{"formula": "hydroxylated hexagonal La2O3(0001) (10.0 OH/nm²)", "case": "surface O atom (bonded to 2 La, and to Hf of the adsorbate; 0.2 Å below the adsorbate-free surface's top heavy atom) beside the adsorbed product of the step O-Hf(NMe2)3* + H2O → O-Hf(NMe2)2(OH)* + HNMe2 (earlier: Hf(NMe2)4 binds at O-H and loses NMe2 as HNMe2), surface coverage 0.83 nm⁻²", "xc": "r2SCAN+rVV10", "remark": "one of several forms of this termination; the surface is metastable, as it has a lower form; the product may have lower forms", "shortest O–La bond length [angstrom]": 2.39, "longest O–La bond length [angstrom]": 2.41, "O–Hf bond length to the adsorbate [angstrom]": 1.99}